First-principles data

[r²SCAN] Rh5NiTi2 (Pbam, No. 55): magnitude of the Ni quadrupole coupling constant = 2.30 MHz, max. NQR freq. (Ni) = 1.28 MHz
[r²SCAN+U] Cu5Mn2P4O18H2 (P-1, No. 2): magnitude of the H quadrupole coupling constant = 0.263 MHz, max. NQR freq. (H) = 0.200 MHz